r2SCAN+rVV10 gives a neutral Zn vacancy in Li16Zn8Al16Se39 in P1 (Zn-rich) a formation enthalpy of 0.20 eV.

DFT-HSE06 gives a neutral V_O center in Ta2Te2O11 in C2/c, monoclinic (O-rich regime) a formation enthalpy of 2.27 eV.

r2SCAN+rVV10 gives a neutral V_Sn center in K8Sr8PbSn7HCl38F in P1, triclinic (Sn-rich regime) a formation enthalpy of 0.16 eV.

r2SCAN+rVV10 gives a neutral Se vacancy in CdThSe3 in Cmcm (Se-rich) a formation enthalpy of 2.87 eV.